DFT results

[rev-vdW-DF2] pristine Cu(111), ordered monolayer of the phosphonic acid C18H39O3P (R-PO(OH)2 → RPO3H* + ½ H2, R = octadecyl), 5.21 × 10¹⁴ molecules/cm², 2 per cell (remark: this kind of calculation missed its lab check): film thickness from the topmost atom of the uncoated substrate to the topmost atom of the monolayer, ignoring hydrogen = 23.1 angstrom